Computed values

- NaMg4 (space group I4/m): r2SCAN meta-GGA E_f 0.09 eV/atom